Simulation summary

DFT-r2SCAN run on Nb8Co in I4/mmm, No. 139, (100) surface plane, 9.6 Å film (remark: doubtful) finished: vacuum work function = 3.73 eV
BLYP run on Ni2CuSb in Fm-3m, (110) surface, 4.2 Å film finished: vacuum work function = 4.01 eV
DFT-r2SCAN run on Fe2RhAu in I4/mmm, No. 139, (100) surface plane, 3.8 Å film (remark: doubtful: this method may have relaxed the cell to another structure than the given one) finished: vacuum work function = 4.49 eV
DFT-PBEsol run on CoNi3 in Imm2, (100) surface, 7.3 Å film finished: vacuum work function = 4.57 eV
DFT-PBEsol run on CuIn3 in P21/m, No. 11, (010) surface plane, 11.8 Å film finished: vacuum work function = 4.04 eV
DFT-PBEsol run on ScAuAg, (100) film, about 9 Å thick, with Cu for the outermost Ag finished: vacuum work function = 3.83 eV
DFT-HSE06 run on YPd6Zn5, (010) film, about 12 Å thick ({110} on the underlying tetragonal axes), with Pt for the outermost Pd finished: vacuum work function = 4.64 eV
DFT-PBEsol run on W4Ni9 in R-3m, No. 166, (10-11) surface plane, 3.9 Å film finished: vacuum work function = 4.91 eV
DFT-PBEsol run on HfFeRhAl in F-43m, (110) surface, 8.6 Å film finished: vacuum work function = 4.45 eV
r2SCAN+rVV10 run on RhNiSi4 in R-3m, (11-20) surface, 5.8 Å film finished: vacuum work function = 4.94 eV
HSE12s run on Ba5Ca in P-62m, No. 189, (10-10) surface plane, 6.4 Å film (remark: doubtful: the cells may differ in a second way, such as a distortion that only some of them made, so their differences needn't come from the stated change) finished: vacuum work function = 2.35 eV
vdW-DF3-opt2 run on IrRh3Cu3 in P63/m, No. 176, (0001) surface plane, 10.8 Å film finished: vacuum work function = 5.44 eV
r2SCAN+rVV10 run on Rh4Co in I4/m, No. 87, (110) surface plane, 4.2 Å film finished: vacuum work function = 4.61 eV
DFT-PBEsol run on Hf4FeSi in P4/mcc, No. 124, (101) surface plane, 4.1 Å film finished: vacuum work function = 3.85 eV
DFT-HSE06 run on Lu2Cu2In in P4/mbm, No. 127, (100) surface plane, 3.6 Å film finished: vacuum work function = 3.18 eV
DFT-HSE06 run on Ti4AlSb in C2/m, No. 12, (110) surface plane, 6.8 Å film finished: vacuum work function = 3.42 eV